DFT results

We ran r²SCAN+rVV10 on Ca3AgSn3Bi2 (P-62m, no. 189) and found that its formation energy from the elements is -0.55 eV atom⁻¹.

When La6PdAg5 (Cmmm, no. 65) is calculated with DFT (r2SCAN), the second-order elastic constant C11 is 77.4 GPa, the second-order elastic constant C12 is 44.0 GPa, the second-order elastic constant C13 is 46.8 GPa, the second-order elastic constant C22 is 82.0 GPa, the second-order elastic constant C23 is 47.0 GPa and the second-order elastic constant C33 is 78.4 GPa.